Computed values

HSE run on Ca₂PbSnO₆, (010) film, thickness: approx. 12 Å, indexing: ordered cell, substitution: Se for outermost O finished: electron affinity χ = 5.34 eV
r²SCAN+D3(BJ)-ATM+SOC run on orthorhombic Ir₅Rh₄(001) surface (#71), thickness t = 17.1 Å (remark: doubtful: it includes the strain energy of another functional's geometry) finished: surface energy = 3.29 J/m^2
LDA run on trigonal AlNbCN (#156) finished: DOS near EF (about ±0.2 eV) = 0.666 states/eV per atom, average band velocity magnitude at EF = 2.288 10⁵ m/s
MS-PBEl run on orthorhombic Cd₂HgTe₃(010) surface (#44), thickness t = 20.7 Å finished: electron affinity χ = 4.28 eV